## ordered AlP0.75As0.25 (space group Amm2), neutral V_Al defect (next to 4 P), 32-atom simulation cell, -1.2% equibiaxial strain parallel to (001)
LDA results
calculated widest gap in the density of states around EF: 0.841 eV
calculated energy gap between occupied and unoccupied states: 0.000 eV

## LaYNb2O8 (space group C2), neutral V_O defect (site 4 of 4), 24-atom supercell
HSE06@PBE results
calculated widest gap in the density of states around EF: 3.523 eV
calculated energy gap between occupied and unoccupied states: 1.841 eV